Simulation summary

Task: estimate the HSE06 result for B3P2Sb [P3m1, no. 156].
Answer: theoretical direct band gap 2.315 eV

Q: What does HSE06 give for CuAu-ordered CuInS2 [P-4m2] (+1% biaxial strain in the (001) plane)?
A: The strain perpendicular to the (001) plane is -1.292 %.